rock-salt RbI by derived from the RPA on a second structure type (on r2SCAN's orbitals) => unsigned energy difference vs. the zinc blende polymorph (RPA) 153 meV per atom